According to DFT-r2SCAN, Pt3Rh [P-6m2] has a calculated band gap of 0.00 eV.
At the DFT-HSE06 level, hexagonal GaZnHf$_4$N$_2$ [No. 187] shows a calculated band gap of 0.00 eV.
According to DSH+SOC, triclinic CuC$_2$NH$_2$Br [No. 2] (+2.4% equibiaxial strain in (010)) has a calculated band gap of 3.60 eV.
At the DFT-HSE06 level, KBaSF [P4/nmm] shows a calculated band gap of 3.77 eV.
At the DFT-PBEsol level, orthorhombic Pt$_2$SrBaGe$_6$ [No. 38] (-1.5% strain applied along the [001] axis) shows a calculated band gap of 0.00 eV.
According to GW (G0W0 from r2SCAN), Sr2AsI [R-3m] (+3% uniaxial strain along [1-100]) has a calculated band gap of 2.66 eV.
According to rev-vdW-DF2, GeH3Cl [Cmc21] has a calculated band gap of 4.47 eV.
According to GAM, orthorhombic B$_2$NP [No. 26] (-2.4% equibiaxial strain in (100)) has a calculated band gap of 0.94 eV.